DFT results

With HSE, we obtain for BeHg3S4 (Amm2) a calculated VBM–CBM gap of 1.17 eV.
Calculations on tetragonal CrPO5 (P4/n, no. 85) with r²SCAN (remark: doubtful) yield a hole effective mass mh* harmonically averaged over directions of 4.457 m₀.